| Crystal | Symmetry | System | Functional | Result |
|---|---|---|---|---|
| CsCl-type SrTe | Pm-3m | at 2 GPa | PET-MAD-S 1.6 (machine-learned potential) | mean atomic volume 32.1 Å3/atom |
| Ti<sub>4</sub>FeAu<sub>3</sub> | P4/mmm | ε<sub>biax</sub> = -1.5% in the (110) plane | DFT-r2SCAN | strain perpendicular to the (110) plane 1.901 % |
| sudovikovite (PtSe<sub>2</sub>) | - | ε<sub>biax</sub> = +2.25% in the (0001) plane | DFT-r2SCAN | density of states N(E) averaged over approximately E<sub>F</sub> ± 0.2 eV 0.228 states/eV per atom; ⟨v<sub>F</sub>⟩ 3.995 10⁵ m/s |
| Ti2ScN | R-3m | on the lattice of Ti2GaN | PBEsol+SOC | density of states N(E) averaged over approximately E<sub>F</sub> ± 0.2 eV 0.953 states/eV per atom |